Calculated properties

C12H8AgN3O5 [P-1, triclinic]; r2SCAN+rVV10; heat of formation -0.2 eV per atom
SrCu5P2 [Immm, orthorhombic]; r2SCAN meta-GGA; heat of formation -0.4 eV per atom
PdPtSi [Pnma]; r2SCAN meta-GGA; heat of formation -0.7 eV per atom
Ni8RhS8 [Fm-3m]; r2SCAN meta-GGA; heat of formation -0.5 eV per atom
FeCoPt [Imm2]; r2SCAN meta-GGA; heat of formation -0.2 eV per atom
Fe2Ni8Ir [C2/m, monoclinic]; r2SCAN meta-GGA; heat of formation -0.1 eV per atom
ScNbRuRh [F-43m, cubic]; r2SCAN meta-GGA; heat of formation -0.6 eV per atom
Y6NiPt [Pmc21, orthorhombic]; r2SCAN meta-GGA; heat of formation -0.5 eV per atom